First-principles data

* YSb$_3$S$_6$ [P2$_1$/m, monoclinic], for T = 300 K: r2SCAN+rVV10 50% thermal conductivity accumulation frequency 36 cm^-1, 90% thermal conductivity accumulation frequency 104 cm^-1
* Ba$_3$CeZrS$_6$ [R$\bar{3}$c, rhombohedral], for T = 300 K: r2SCAN+rVV10 50% thermal conductivity accumulation frequency 37 cm^-1, 90% thermal conductivity accumulation frequency 120 cm^-1
* NiPS$_3$ [R$\bar{3}$, rhombohedral], for T = 300 K: r2SCAN+rVV10 50% thermal conductivity accumulation frequency 65 cm^-1, 90% thermal conductivity accumulation frequency 125 cm^-1
* In$_2$SnTe [I$\bar{4}$2d, tetragonal], for T = 300 K: r2SCAN+rVV10 50% thermal conductivity accumulation frequency 23 cm^-1, 90% thermal conductivity accumulation frequency 65 cm^-1